Simulation summary

[B2GP-PLYP-D3(BJ)//ωB97X-D3(BJ)] gas-phase dissociative electron attachment e⁻ + TeMe(OSiMe3) → Te(OSiMe3) + CH3⁻ (remark: not checked against measurements): thermochemical threshold at 0 K = 2.22 eV
[binary-encounter-Bethe (BEB) theory on G0W0 levels//ωB97X-D3(BJ)] gaseous GaMe2(SiH3), name: dimethyl(silyl)gallium (remark: not checked against measurements): electron energy at which the ionization cross section peaks = 66 eV
[LAK with a full core hole on r2SCAN geometries] low-density a-InGaZnO4 model with ρ = 5.53 g·cm⁻³, O atom (of a hydroxyl; neighbours Ga at 1.92 Å (which has 5 O), Zn at 2.09 Å (4 O), Zn at 2.13 Å (4 O); H at 0.979 Å; 0.98 Å from the defect) at interstitial H (charge +1; as a hydroxyl; nearest metals Zn at 2.4 Å, Zn at 2.4 Å, Zn at 2.4 Å, Ga at 2.4 Å and In at 2.7 Å), 1 eV smearing, energy calibration from the experimental ZnO peak position (remark: such values missed their lab check; a learned potential made the glass): O K-edge XANES onset energy at σ = 0.25 Mb = 534.06 eV, centre of gravity of the oxygen K-edge X-ray absorption spectrum over 528–548 eV = 539.32 eV, photon energy of the 1st of 2 absorption maxima at the oxygen K edge = 537.1 eV, O K-edge NEXAFS peak energy (2nd peak out of 2) = 539.4 eV
[DD-PBE0 on HSE06 geometries] diamond cubic Si, Au–Ga complex (Au_Si–Ga_Si), charge +1, spin 1/2, about Cs symmetry, nucleus: Si with 3 Si at 2.34 to 2.36 Å and 1 Au at 2.42 Å, with the most spin (remark: the isotropic part lacks core polarization): A_iso(²⁹Si) = -53.6 MHz, ²⁹Si dipolar hyperfine coupling T (A∥ = a_iso + 2T) = -25.4 MHz
[BEEF-vdW on rev-vdW-DF2 geometries] bare Au(111), ordered monolayer of the carboxylic acid C3H6O2 (R-COOH → RCOO* + ½ H2, R = ethyl), 4.58 molecules per nm², 1 per cell (remark: this kind of calculation missed its lab check; such changes were mostly too negative; without the herringbone reconstruction): WF shift vs. uncoated substrate = -0.63 eV
[rev-vdW-DF2] a bilayer of PtSSe (S-Pt-Se from the bottom) on PtSSe (Se-Pt-S from the bottom) in AcB CbA stacking, sites lettered from the bottom, anions in capitals (remark: not checked against measurements; sensitive to the choice of valence shells): vdW gap d_vdW (atomic plane to atomic plane) = 2.942 Å
[r2SCAN] CSi [F-43m], interstitial Si at the Si-core Lomer dislocation of edge character, Burgers vector 1/2⟨110⟩, line along ⟨110⟩, glide plane (001), core structure: 5/7 ring, one defect per 12.3 Å of line (remark: this method missed its lab check in Si; an electronic state is unsure; the crystal between the cell's cores is strongly sheared): defect–dislocation binding energy at E_F = E_V + 0.34 eV, positive for attraction = 5.20 eV, defect–dislocation binding energy at E_F = E_V + 1.66 eV, positive for attraction = 7.68 eV
[LAK on r2SCAN geometries] amorphous phase of In-Ga-Zn-O with 1:3:6 cation stoichiometry, Zn atom (bonded to 3 O; to 4 O without the defect; 1.55 Å from the defect) at an O vacancy with one H 3.6 Å away (charge -1; as H on metal; the missing O was bonded to 4 Zn; the metals nearest to the vacant site are Zn at 1.6 Å, In at 1.6 Å, Zn at 1.9 Å, Zn at 3.3 Å and Zn at 3.5 Å) (remark: such values missed their lab check; a learned potential made the glass; metals trap two of the electrons, and in HSE06 such forms are almost never as stable as charge +1): ⁶⁷Zn quadrupolar coupling constant C_Q = -25.6 MHz
[r2SCAN+rVV10] bilayer of H-MoSeTe (Se-Mo-Te from the bottom) on H-MoSeTe (Te-Mo-Se from the bottom) in AbA BcB stacking, stacking listed bottom to top, anions in uppercase (remark: not checked against measurements): Γ-point valence band edge referenced to the upper vacuum level = -4.383 eV, fraction of the VBM probability density in layer 1 from the bottom = 47 %, fraction of the VBM probability density in layer 2 from the bottom = 53 %, conduction band edge at K with respect to the vacuum level above the slab = -3.639 eV, layer-projected weight of the conduction band minimum (CBM) on layer 1 from the bottom = 100 %, layer-projected weight of the conduction band minimum (CBM) on layer 2 from the bottom = 0.00 %
[r2SCAN with HSE06 band edges] YAG (Al5O12Y3), Ir-for-Y substitution (Ir_Y), dopant-favourable growth limit, (Δμ_Ir, Δμ_Y) = (0, -7.94) eV with respect to the elements (remark: an unsure finite-size correction; not checked against measurements): E_form at the VBM (q = +3) = -1.68 eV
[TASK] three-N-backbonded Si dangling bond plus SH near the interface between Si3N4 and the polar faces of GaN, 1.0 Å deep in a-Si3N4 on N-face GaN (000-1), interface 2 (remark: one site in one model; one charge is only metastable; the glass itself may hold the carrier; a lower structure may be missing; the passivant also bonds to other atoms; the passivant doesn't stay bonded at the defect; the defect moves or rebonds away from this site; the same calculation in HSE06 missed its lab check): thermodynamic charge-state transition energy (+4/+2) from the valence band top of GaN = 0.38 eV, thermodynamic charge-state transition energy (+3/+2) from the valence band top of GaN = 0.02 eV
[r2SCAN] In solute atom at the [1-10]-axis Σ11 symmetric tilt CSL boundary on the (332) plane of fcc Cu, substituted for Cu where the boundary is most open, one solute atom per 1.20 nm² of grain boundary (remark: this method missed its lab check): segregation energy ΔE_seg from a bulk Cu substitutional site (negative if bound) = -0.67 eV
[PBEsol on HSE06 geometries] monoclinic O2Zr, F–Nb complex (F_O–Nb_Zr), charge +1, spin 1/2, on the O site with 3 Zr at a mean 2.09 Å, about C1 symmetry, nucleus: Zr with 7 O at 2.05 to 2.31 Å, 3.5 Å from the atom with the most spin: atomic spin population (Voronoi partitioning) = 0.008 electrons
[PBE0-D3(BJ)/SMD//B3LYP-D4] bond-breaking attack by aqueous HF, with H3O⁺ present, on the Ti–O bond of the Ti-silicate model cluster Ti(OSiH3)2(OH)–OSiH3, via initial addition of the incoming ligand to the metal, 1 M etchant as a preformed complex, 3 added explicit waters (remark: this method missed its lab check; includes the metal's uptake of water; the metal may hold too few waters; forms with a further bridge, which can be much lower, were left out): Gibbs free energy of the reactant complex relative to the separated reactants at 25 °C = 2.4 kJ mol⁻¹, ΔG at 25 °C from the separated reactants to the first transition state (Ti–F bond formation with hydrogen transfer) = 22.8 kJ mol⁻¹, ΔG(INT1) at 25 °C relative to separated reactants (scissile bond intact, incoming non-water ligand coordinated to the metal) = -8.3 kJ mol⁻¹, free energy of intermediate 2, with the bond unbroken and a new non-aqua ligand on the metal centre, relative to the isolated reactants at 25 °C = -16.2 kJ mol⁻¹, Gibbs free energy of TS3 (Ti-O bond cleavage) relative to the separated reactants at 25 °C = 14.2 kJ mol⁻¹, G(product complex) − G(separated reactants) at 25 °C = -17.5 kJ mol⁻¹
[DD-r2SCAN] wurtzite GaN, P–vacancy complex (P_N–v_N), M_tot = 0 μ_B at q = +1, M_tot = 1 μ_B at q = 0, metastable state at q = +1 (remark: such values missed their lab check): vertical photoionization energy for electron emission from charge state 0 = 1.61 eV, E_em^vert (h⁺ capture, initial q = 0) = 2.08 eV, vertical optical transition energy for hole ionization at q = +1 = 3.65 eV
[HSE06] Ga on As's site near the interface of Al2O3 on cation-terminated In0.5Ga0.5As(001), 0.7 Å into the In0.5Ga0.5As from interface 2, the lower cation-terminated (001) face of In0.5Ga0.5As against Al2O3, at a site bonded to 2 Ga + 2 In (remark: one site in one model; its depth differs with its charge): total spin moment in charge state -1 = 1 μ_B, d_min of the Ga atom (bond to Ga, q = -1) = 2.435 Å, IAO-based partial atomic charge on Ga at total charge -1 = -0.32 e, largest atomic Hirshfeld spin population, on Ga, charge state -1 = 0.24 μ_B